First-principles data

Within r²SCAN+rVV10, C8H6BrNO3 (P-1) is found to have a number of electrons in occupied 2p states per C atom of 2.7, a mean energy of the filled carbon 2p states measured from the valence band edge of -4.52 eV, a number of electrons in occupied 1s states per H atom of 0.7, a mean energy of the filled hydrogen 1s states measured from the valence band edge of -5.38 eV, a number of electrons in occupied 2p states per O atom of 4.4 and a mean energy of the filled oxygen 2p states measured from the valence band edge of -3.12 eV. Within r²SCAN+rVV10, Y8Sn3Te4Se (R-3m) is found to have a number of electrons in occupied 5s states per Te atom of 1.6, a tellurium 5s band centre (filled states only, Fermi level at zero) of -12.52 eV, a number of electrons in occupied 5p states per Te atom of 4.6, a tellurium 5p band centre (filled states only, Fermi level at zero) of -4.18 eV, a number of electrons in occupied 4p states per Se atom of 4.7 and a selenium 4p band centre (filled states only, Fermi level at zero) of -4.77 eV. LaGaV2O8 (P-3m1) was studied in r2SCAN meta-GGA, where its number of electrons in occupied 5d states per La atom equals 1.0, its mean energy of the filled lanthanum 5d states measured from the valence band edge equals -2.62 eV, its number of electrons in occupied 4f states per La atom equals 0.2, its mean energy of the filled lanthanum 4f states measured from the valence band edge equals -1.55 eV, its number of electrons in occupied 4s states per Ga atom equals 0.4 and its mean energy of the filled gallium 4s states measured from the valence band edge equals -6.28 eV. Nb2V2Mo3 (C2/m) was studied in r2SCAN meta-GGA, where its number of electrons in occupied 4d states per Nb atom equals 4.3, its niobium 4d band centre (filled states only, Fermi level at zero) equals -2.00 eV, its number of electrons in occupied 3d states per V atom equals 3.9, its vanadium 3d band centre (filled states only, Fermi level at zero) equals -1.47 eV, its number of electrons in occupied 4d states per Mo atom equals 5.3 and its molybdenum 4d band centre (filled states only, Fermi level at zero) equals -2.25 eV. brownmillerite-type La2Co2O5 was studied in r²SCAN+U, where its number of electrons in occupied 5d states per La atom equals 1.2, its mean energy of the filled lanthanum 5d states measured from the valence band edge equals -3.58 eV, its number of electrons in occupied 4f states per La atom equals 0.2, its mean energy of the filled lanthanum 4f states measured from the valence band edge equals -2.52 eV, its number of electrons in occupied 3d states per Co atom equals 7.2 and its mean energy of the filled cobalt 3d states measured from the valence band edge equals -2.90 eV. SrIr2Ga3 (Cmcm) was studied in r2SCAN meta-GGA, where its number of electrons in occupied 5d states per Ir atom equals 8.1, its iridium 5d band centre (filled states only, Fermi level at zero) equals -2.89 eV, its number of electrons in occupied 4s states per Ga atom equals 1.1, its gallium 4s band centre (filled states only, Fermi level at zero) equals -7.24 eV, its number of electrons in occupied 4p states per Ga atom equals 2.3 and its gallium 4p band centre (filled states only, Fermi level at zero) equals -3.64 eV. Within r2SCAN meta-GGA, BaSi (Cmcm) is found to have a number of electrons in occupied 5p states per Ba atom of 6.0, a barium 5p band centre (filled states only, Fermi level at zero) of -14.14 eV, a number of electrons in occupied 3p states per Si atom of 3.6 and a silicon 3p band centre (filled states only, Fermi level at zero) of -2.37 eV. Rb3OsH7 (P4_2/mnm) was studied in r2SCAN meta-GGA, where its number of electrons in occupied 4p states per Rb atom equals 6.0, its mean energy of the filled rubidium 4p states measured from the valence band edge equals -11.45 eV, its number of electrons in occupied 5d states per Os atom equals 7.3, its mean energy of the filled osmium 5d states measured from the valence band edge equals -1.76 eV, its number of electrons in occupied 1s states per H atom equals 1.3 and its mean energy of the filled hydrogen 1s states measured from the valence band edge equals -3.18 eV.